DFT results

| crystal | symmetry | method | result |
|---|---|---|---|
| Cd3O4Zn | Pmn21 | HSE06 + spin-orbit coupling | intrinsic Seebeck coefficient along the a axis at 900 K -570 μV/K; Seebeck coefficient Sb of the undoped material at 900 K -565 μV/K; intrinsic Seebeck coefficient along the c axis at 900 K -603 μV/K |
| Ba3YRu2O9 | P63/mmc | r2SCAN and HSE06 | highest LO frequency of the IR-active modes 738 cm^-1 |
| AlGaMgS4 | Imma | DFT (r2SCAN) | frequency of the strongest IR mode 329 cm^-1; integrated intensity of the strongest infrared absorption band 698 km/mol; total IR intensity 4064 km/mol; highest LO frequency of the IR-active modes 455 cm^-1 |
| Lu3O6Sc | R-3 | DFT (r2SCAN) | mean Lu on-site force constant 269 N/m; mean Sc on-site force constant 268 N/m; mean O on-site force constant 187 N/m |